α-cristobalite SiO2(101) with 4.9 single silanols per nm², band of the antisymmetric Si-O stretch of O bonded to two Si (one mode per cell) at the reacting site after the step O-SiMe3* + Si2Cl6 → O-Si(SiCl3)Cl2* + SiMe3Cl (earlier: SiMe3(NMe2) binds at O-H and loses NMe2 as HNMe2; SiCl3 = trichlorosilyl), 1.6 nm² cell by r²SCAN+rVV10 (remark: such values missed their lab check in r2SCAN+rVV10; the product may have lower forms) => harmonic wavenumber 1119 cm-1, harmonic wavenumber with D in place of H 1118 cm-1